Computed values

| Crystal | System | Method | Shortest Nb-Cl distance (center to ligand) [Å] | Longest Nb-Cl distance (center to ligand) [Å] | Nb-S distance [Å] | Smallest Cl-Nb-Cl angle [degrees] | Largest Cl-Nb-Cl angle [degrees] | Smallest Cl-Nb-S angle [degrees] |
|---|---|---|---|---|---|---|---|---|
| gaseous NbCl5(SMe2)⁻ | doublet, anion of: pentachloro(dimethyl sulfide)niobium | ωB97X-D3(BJ) | 2.344 | 2.420 | 2.667 | 89 | 174 | 81 |